| formula | symmetry | method | shear modulus [GPa] | modulus of elasticity in tension [GPa] |
|---|---|---|---|---|
| Rb2Mo2O7 | P-3m1 | r²SCAN | 8 | 21 |
| MoWO6 | #2 | r2SCAN+U | 47 | 100 |
| InLaPbTe3 | #44 | r2SCAN+rVV10 | 19 | 49 |
| SnInAu2Li4 | #122 | r²SCAN | 25 | 67 |